{"compound": "MgZnCd2O4", "space_group": "Amm2, orthorhombic", "method": "SCAN", "formation enthalpy [eV per atom]": -1.70}
{"compound": "LaAl4", "space_group": "I4/mmm, tetragonal", "lab value": "LaAl4 (β'): formation enthalpy -176 kJ/mol", "method": "WC", "remark": "doubtful: it includes the strain energy of another functional's geometry", "formation enthalpy [eV per atom]": -0.34}
{"compound": "HfWMo2SeTe7", "space_group": "Pm, monoclinic", "method": "rev-vdW-DF2", "formation enthalpy [eV per atom]": -0.34}
{"compound": "Y2Al3InN6", "space_group": "C2/m, monoclinic", "method": "PBEsol", "formation enthalpy [eV per atom]": -1.12}